Calculated properties

PBEsol on r2SCAN geometries gives the v(Nb)^0 defect in NNb2 in P-31m, trigonal (chemical potentials bounded by the elemental phases or spontaneous vacancy formation, competing compounds not considered) (remark: not checked against measurements) a formation energy (Nb-rich) of 3.18 eV and a formation energy (N-rich) of 1.58 eV.
optB88-vdW//rev-vdW-DF2 predicts that cyclo[CCCH2CCHCHCHCH]* on Al/Ir-terminated IrAl(110) (remark: the same calculation in rev-vdW-DF2 missed its lab check) has a formation energy (against CH4(g) and H2(g)) of 9.71 eV.